Simulation summary

NaPrP₂S₆ in P2₁/c was studied in hybrid DFT (HSE06) (remark: 4f levels left out), where its calculated Eg^dir equals 3.88 eV.